First-principles data

compound & system & method & E$_{vac}$ − E$_{VBM}$ [eV] \\
\hline
PtS2 & sheet, two layers, parallel, S over a deeper S & rev-vdW-DF2 & 5.7 \\